First-principles data

[PBEsol] Ge₃Si₅ in Pmm2, +1.5% (001) biaxial strain: longest center-to-vertex distance in the Ge coordination polyhedron = 2.426 angstrom, strain component in the direction normal to (001) = -1.190 %